At the r2SCAN level, Nb₅Ge (niobium germanide) (Cmmm) shows a free-carrier plasma frequency of 3.7 eV, a square root of the mean-square Fermi velocity of 0.37 ×10⁶ m/s, a spin-summed Fermi-level DOS of 0.68 per eV per atom, an electron–phonon coupling constant λ of 0.56, a transport e-ph coupling strength (λ_tr) of 0.55 and a phonon energy at 50% of the integrated transport EPC strength λ_tr of 18 meV.